We ran r2SCAN+rVV10 on Ba2 Bi2 Mg1 [Ibam] and found that its cell volume per atom is 39.1 A^3/atom.
We ran r2SCAN+rVV10 on stannic fluoride [Cmmm] and found that its B/G ratio is 1.48, its longitudinal wave velocity is 3.88 km s⁻¹, its sound velocity vT (shear mode) is 2.31 km s⁻¹, its average sound velocity is 2.56 km s⁻¹, its Debye temperature is 328 K and its lower limit of lattice thermal conductivity is 0.87 W/m·K.
We ran r2SCAN+rVV10 on AgC3O2N4H3 [P-1] and found that its hole DOS mass mdh is 18 mₑ, its hole effective density of states (Nv) at 300 K is 1.9e+21 cm⁻³ and its energy separation ΔE to the next valence band is 0.35 eV.
We ran DFT (r2SCAN) on O12 Sb1 Se4 V1 [P21/c] and found that its C44 is 47.7 GPa, its C55 is 45.9 GPa, its C66 is 43.6 GPa, its C15 is 0.5 GPa, its C25 is -2.1 GPa and its C35 is 1.6 GPa.